First-principles data

crystal; system; method; remark; result
a free-standing (111) film of 6 cation layers cut from polar orthorhombic (Pca21) Hf0.5Zr0.5O2; polar axis c, Hf and Zr in alternate planes, with 1 × (OH⁻ added on the positive face and H⁺ added on the negative face) per 45 Å² cell; PBEsol on r²SCAN+rVV10 geometries; not checked against measurements; "surface energy per unit area (mean of both faces, relative to the crystal and free H2O at 0 K) 0.97 J/m²; energy with respect to the bulk monoclinic (P21/c) phase and isolated H2O at 0 K 283.3 meV per cation; energy of the parent bulk crystal relative to the bulk monoclinic (P21/c) phase 55.2 meV per cation; reaction energy relative to the bare film per pair of charges added to the surfaces, with uptake of H2O (negative if favorable) -2.344 eV"
a free-standing (011) film of 12 cation layers cut from antipolar orthorhombic (Pbca) HfO2; indexed on a 10.0 × 5.2 × 5.0 Å cell, bare; r²SCAN on r²SCAN+rVV10 geometries; not checked against measurements; "surface energy per unit area (mean of both faces) 1.92 J/m²; ΔE_tot w.r.t. the bulk P21/c phase 405.3 meV per cation; energy of the parent bulk crystal relative to the bulk monoclinic (P21/c) phase 44.1 meV per cation; abs(E_vac(top face) − E_vac(bottom face)) 0.00 eV"
unsupported (100) nanosheet comprising 6 cationic layers of m-ZrO2 (P21/c); each surface carrying 2 added NH3 per 28 Å²; one-shot HSE06 on r²SCAN+rVV10 orbitals and geometries; not checked against measurements; "surface energy per unit area (mean of both faces, relative to the crystal and free NH3 at 0 K) 0.58 J/m²; energy with respect to the bulk monoclinic (P21/c) phase and isolated NH3 at 0 K 166.3 meV per cation; reaction energy per NH3 taken up by the bare film (negative if exothermic) -0.907 eV"